First-principles data

crystal & space group & case & functional & result \\
\hline
K3TeO3F3 & R3 & - & DFT (PBEsol) & minimum optical phonon frequency ω$_{min}$ at the Γ point (imaginary modes negative) 70.04 cm^-1; mean clamped-ion dielectric constant 2.459; static refractive index n(0) averaged over directions 1.568; optical anisotropy Δn (n$_{e}$ − n$_{o}$) -0.018 \\
Al$_{2}$In$_{3}$P$_{3}$As$_{2}$ & #160 & under 3 GPa pressure & PET-MAD-S 1.6 (machine-learned potential) & minimum optical phonon frequency ω$_{min}$ at the Γ point (imaginary modes negative) 36.06 cm^-1 \\
MoPAs & #36 & - & DFT (r2SCAN) & minimum optical phonon frequency ω$_{min}$ at the Γ point (imaginary modes negative) 148.1 cm^-1 \\
ZrSe$_{2}$ & #62 & - & DFT (r2SCAN) & minimum optical phonon frequency ω$_{min}$ at the Γ point (imaginary modes negative) 39.75 cm^-1 \\
La$_{2}$AsSb & #123 & - & DFT (PBEsol) & minimum optical phonon frequency ω$_{min}$ at the Γ point (imaginary modes negative) 65.17 cm^-1 \\
NiRh$_{2}$MgC & #123 & (110) biaxial strain, ε = -1.6% & DFT (PBEsol) & minimum optical phonon frequency ω$_{min}$ at the Γ point (imaginary modes negative) 92.64 cm^-1 \\
Y$_{2}$Se$_{2}$Te & #71 & - & GAM & minimum optical phonon frequency ω$_{min}$ at the Γ point (imaginary modes negative) 41.02 cm^-1 \\
Sr2Ag2AsPO8 & Amm2 & +1% uniaxial strain along [010] & DFT (PBEsol) & minimum optical phonon frequency ω$_{min}$ at the Γ point (imaginary modes negative) 36.25 cm^-1; mean clamped-ion dielectric constant 3.659; static refractive index n(0) averaged over directions 1.913 \\
ZnRhF6 & R-3 & - & DFT (r2SCAN) & minimum optical phonon frequency ω$_{min}$ at the Γ point (imaginary modes negative) 137.1 cm^-1 \\
rocksalt ZrC & #225 & +2% uniaxial deformation along [111] & SG4 & minimum optical phonon frequency ω$_{min}$ at the Γ point (imaginary modes negative) 430.9 cm^-1 \\
PtSn$_{2}$Se$_{6}$ & #162 & (0001) biaxial strain, ε = +0.75% & rVV10 & minimum optical phonon frequency ω$_{min}$ at the Γ point (imaginary modes negative) 52.45 cm^-1 \\
MoW$_{2}$GeC$_{4}$ & #156 & (11$\bar{2}$0) biaxial strain, ε = +0.5% & DFT (r2SCAN) & minimum optical phonon frequency ω$_{min}$ at the Γ point (imaginary modes negative) 57.44 cm^-1 \\
AlInP$_{2}$ & #115 & (100) biaxial strain, ε = -1.5% & DFT (PBEsol) & minimum optical phonon frequency ω$_{min}$ at the Γ point (imaginary modes negative) 57.61 cm^-1 \\
ZnRh$_{3}$W$_{2}$ & #123 & - & DFT (PBEsol) & minimum optical phonon frequency ω$_{min}$ at the Γ point (imaginary modes negative) 84.36 cm^-1; phonon-induced electrical resistivity parallel to the basal plane at 300 K 9.531 uOhm cm; ρ$_{ph}$(300 K) along c 12.14 uOhm cm; electron-phonon mass enhancement parameter λ 0.360; conduction-electron mean free path at 300 K 9.832 nm \\
2H-CrS2 & P63/mmc & - & DFT (LDA) & minimum optical phonon frequency ω$_{min}$ at the Γ point (imaginary modes negative) 23.24 cm^-1 \\
Cd3BeS2Se2 & R3m & - & PET-OMat-S (machine-learned potential) & minimum optical phonon frequency ω$_{min}$ at the Γ point (imaginary modes negative) 28.79 cm^-1 \\
GaW$_{2}$C & #160 & (0001) biaxial strain, ε = +1.2% & hybrid DFT (HSE06) & minimum optical phonon frequency ω$_{min}$ at the Γ point (imaginary modes negative) 112.2 cm^-1 \\
GaCoMg & #107 & at the lattice parameters of MgRuGa & DFT (PBEsol) & minimum optical phonon frequency ω$_{min}$ at the Γ point (imaginary modes negative) 156.6 cm^-1 \\
CdSb$_{2}$ & #98 & - & DFT (LDA) & minimum optical phonon frequency ω$_{min}$ at the Γ point (imaginary modes negative) 31.84 cm^-1 \\
LiN$_{3}$ & #166 & - & HSEsol & minimum optical phonon frequency ω$_{min}$ at the Γ point (imaginary modes negative) 111.7 cm^-1 \\
SnAg$_{2}$MgS$_{4}$ & #111 & (001) biaxial strain, ε = -1% & hybrid DFT (HSE06) & minimum optical phonon frequency ω$_{min}$ at the Γ point (imaginary modes negative) 35.20 cm^-1 \\
Ag$_{3}$BaSi & #160 & - & PET-MAD-S 1.6 (machine-learned potential) & minimum optical phonon frequency ω$_{min}$ at the Γ point (imaginary modes negative) -26.25 cm^-1 \\
In3AlAs2Sb2 & P3m1 & +1% uniaxial strain along [0001] & DFT (r2SCAN) & minimum optical phonon frequency ω$_{min}$ at the Γ point (imaginary modes negative) 29.58 cm^-1 \\
PtCr$_{2}$ & #227 & - & optPBE-vdW & minimum optical phonon frequency ω$_{min}$ at the Γ point (imaginary modes negative) 109.1 cm^-1 \\
Al$_{2}$Pt$_{5}$La & #139 & - & SG4 & minimum optical phonon frequency ω$_{min}$ at the Γ point (imaginary modes negative) 71.45 cm^-1 \\
Al$_{6}$P$_{2}$AsSb$_{3}$ & #156 & - & DFT (r2SCAN) & minimum optical phonon frequency ω$_{min}$ at the Γ point (imaginary modes negative) 39.18 cm^-1 \\
TiSSe & #164 & - & HSE06+D3(BJ) & minimum optical phonon frequency ω$_{min}$ at the Γ point (imaginary modes negative) 43.28 cm^-1 \\
CsMg4PAs2 & P4/mmm & - & hybrid DFT (HSE06) & minimum optical phonon frequency ω$_{min}$ at the Γ point (imaginary modes negative) 38.67 cm^-1 \\
PtN$_{2}$O$_{2}$ & #166 & (0001) biaxial strain, ε = +4.5% & rev-vdW-DF2 & minimum optical phonon frequency ω$_{min}$ at the Γ point (imaginary modes negative) 58.78 cm^-1 \\
Rb$_{2}$TeO$_{4}$ & #139 & - & DFT (PBEsol) & minimum optical phonon frequency ω$_{min}$ at the Γ point (imaginary modes negative) 95.18 cm^-1; mean clamped-ion dielectric constant 3.798; lattice thermal conductivity at 300 K, averaged over x, y and z 3.606 W/(m·K); κ$_{L}$ perpendicular to c at 300 K 4.756 W/(m·K); directionally averaged lattice thermal conductivity at 300 K without isotope scattering 3.621 W/(m·K); static refractive index n(0) averaged over directions 1.949 \\
W$_{10}$MoNb & #2 & - & DFT (r2SCAN) & minimum optical phonon frequency ω$_{min}$ at the Γ point (imaginary modes negative) 135.4 cm^-1 \\
AsTeCl & #186 & - & DFT (LDA) & minimum optical phonon frequency ω$_{min}$ at the Γ point (imaginary modes negative) 27.02 cm^-1 \\